Computed values

monoclinic vanadium tantalum carbide V2TaC2 (C2/c); AM05; D(E) averaged from about 0.2 eV below to about 0.2 eV above EF 0.562 states/eV per atom